Simulation summary

ωB97M-V//ωB97X-D3(BJ) gives gaseous RuHCl2I(CO)2 an energy of the triplet relative to the singlet of 24.3 kJ/mol.